HSE06 on r²SCAN geometries gives a Ga atom (neighbours O at 1.80, 1.88 and 1.99 Å; H at 1.79 Å; nearest metal Zn at 2.70 Å; 1.7 Å from the defect) at an O vacancy holding one H (charge 0; as H on metal; the missing O was bonded to 3 Ga; nearest metals Ga at 1.7 Å, Ga at 2.0 Å, Ga at 2.0 Å, Zn at 3.5 Å and Ga at 3.5 Å) in gallium zinc oxide (amorphous, 2 Ga per 1 Zn) (remark: a learned potential made the glass; this form is never the stable one in HSE06) a net s spin on the atom (in its PAW sphere) of 0.030 electrons, a net p spin on the atom (in its PAW sphere) of 0.034 electrons and a net d spin on the atom (in its PAW sphere) of 0.013 electrons. RPBE + defect scattering theory gives H at a vacancy of Ru near Ru on Al's site in cubic ruthenium monoaluminide in Pm-3m (remark: not checked against measurements; it's magnetic in only some functionals) a residual resistivity in the dilute limit of 13.8 μΩ cm per at.%. a mean-field microkinetic model on r²SCAN+rVV10//rev-vdW-DF2 (worse than guessing on published processes) predicts that thermal atomic layer deposition of Ti5Si3 on the Si/Ti-terminated Ti5Si3(0001) surface using sequential Ti(N(CH3)2)4, SiH4 and H2 pulses (doses: 10 Pa for 2 s then 100 Pa for 10 s then 100 Pa for 10 s, with 5 s purges) (remark: this model missed its lab check; the model has no sink for the precursor's carbon, so any that stays limits growth; no growth of Ti5Si3, with solid TiN favoured; that may be false, as this functional puts deposition too far uphill) has a net Si growth per cycle (100 °C) of 0.00 atoms/nm² and a net Ti growth per cycle (100 °C) of 0.00 atoms/nm². rev-vdW-DF2 predicts that the band of the antisymmetric deformation of CH3 bonded to N (8 modes per cell) at the reacting site after the step SiMe2(NMe2)2 → SiMe2(NMe2)* + NMe2* on HfO2(-111) (monoclinic, clean surface) (cell covering 1.3 square nanometres) (remark: such values missed their lab check in r2SCAN+rVV10; the product may have lower forms) has a harmonic wavenumber (intensity-weighted mean) of 1439 cm-1. r²SCAN+rVV10 predicts that the band of the Hf-O stretch of OH bonded to Hf (mixed with the bend of OH bonded to Hf; the 3rd highest in wavenumber of 3 such; 2 modes per cell) at the reacting site before the step Hf-O-H* + GaMe3 → Hf-O-GaMe2* + CH4 (earlier: HfCl4 binds at O-H and loses Cl as HCl, then H2O replaces the grafted group's Cl with OH, releasing HCl (three times)) on α-cristobalite SiO2(101) with 4.9 single silanols per nm² (1.6 nm² cell) (remark: not checked against measurements) has an infrared intensity (per cell, field normal to the surface) of 14 km/mol. LAK on r²SCAN geometries predicts that an O atom (bonded to 1 Ga and 2 Zn; 3.60 Å from the defect) at an O vacancy holding two H (charge +2; as one H on metal and a hydroxyl; the missing O was bonded to 2 Ga and 1 Zn; nearest metals Ga at 1.9 Å, Ga at 1.9 Å, Ga at 2.9 Å, Zn at 3.0 Å and Zn at 3.3 Å) in amorphous Ga-Zn oxide (Ga:Zn = 1:2) (remark: such values missed their lab check; a learned potential made the glass) has a quadrupole coupling C_Q of ¹⁷O of 4.21 MHz. optB88-vdW//rev-vdW-DF2 predicts that H transfer from adsorbed N2H4 to the surface, leaving adsorbed NH2NH, on Rh(111) already bearing 1.9 MeCp ligands per square nanometer (1.57 nm² of surface per periodic cell) (remark: the same calculation in rev-vdW-DF2 missed its lab check on clean surfaces' barriers; the clean surface's cell may differ in width) has an energy of the transition state less that on the clean surface, both relative to the gas of 0.27 eV. r²SCAN+rVV10 gives I/W(110) with 10.6 I atoms nm⁻² adsorbed on the originally clean surface (simulation cell with a 0.85 nm² cross-section parallel to the surface) (remark: a rebuilt layer, which a real surface needn't reach) a mean Bader charge (added I bonded to 1 W) of -0.40 e and a mean I-W bond length (added I bonded to 1 W) of 2.925 Å. LAK with a full core hole on r²SCAN geometries gives an O atom (neighbours Ga at 1.88 Å (which has 4 O), Ga at 1.96 Å (4 O), Zn at 2.15 Å (3 O), In at 2.16 Å (5 O); 2.33 Å from the defect) at an O vacancy (charge 0; the missing O was bonded to 2 In, 1 Ga and 1 Zn; nearest metals Zn at 1.7 Å, Ga at 2.0 Å, In at 2.4 Å, In at 2.6 Å and Ga at 3.2 Å) in amorphous In-Ga-Zn oxide (In:Ga:Zn = 4:1:1) (1 eV broadening, energy scale calibrated to ZnO's measured peak) (remark: such values missed their lab check; a learned potential made the glass) an onset of the O K-edge absorption (where the cross-section reaches 0.25 Mb) of 532.33 eV, a centroid of the O K-edge absorption (over 528 to 548 eV) of 538.56 eV, a peak energy of the O K-edge absorption (1st of 3 peaks) of 536.5 eV, a peak energy of the O K-edge absorption (2nd of 3 peaks) of 538.2 eV and a peak energy of the O K-edge absorption (3rd of 3 peaks) of 544.8 eV. PBEsol on r²SCAN geometries gives Pd migration by the vacancy mechanism in TaN in P-62m (on Ta's site, paired with a vacancy of Ta) (remark: the same calculation in r2SCAN missed its lab check; may not be converged with the cell's size) an activation energy of diffusion at a fixed vacancy concentration of 3.83 eV. r²SCAN on HSE06 geometries gives the W-vacancy pair (W_{Hf}–V_{Hf}) in ordered Hf0.5Zr0.5O2 in Pc (polar orthorhombic phase, Hf and Zr in alternate (001) planes, charge -3, spin 1/2, about C1 symmetry, nucleus: Zr with 7 O at 2.04 to 2.27 Å, 3.49 Å from the atom with the most spin) (remark: not checked against measurements) a quadrupole coupling eQVzz/h of ⁹¹Zr of 22.5 MHz. harmonic transition-state theory on rev-vdW-DF2 gives the reaction SiH2I2* → SiH2I* + I* on Si-terminated Mo3Si(110) precovered with 5.9 I per nm² (1.35 nm² cell) (remark: this method missed its lab check on clean surfaces' barriers; only an estimate, as no saddle converged) a log10 of the forward rate constant in s⁻¹ (200 °C) of -5.5, a log10 of the forward rate constant in s⁻¹ (300 °C) of -2.4, a log10 of the forward rate constant in s⁻¹ (400 °C) of -0.3 and a log10 of the backward rate constant in s⁻¹ (300 °C, per site at unit coverages) of 8.9.